Simulation summary

rhombohedral Co<sub>3</sub>Pd (R-3m)
functional: PET-OMat-S (machine-learned potential)
elastic constant C<sub>44</sub>: 73.88 GPa
Poisson's ratio (Hill): 0.294
longitudinal wave velocity of the polycrystalline aggregate: 5.593 km s⁻¹
speed of sound (shear waves, polycrystal): 3.020 km s⁻¹
Θ<sub>D</sub> (elastic): 436.3 K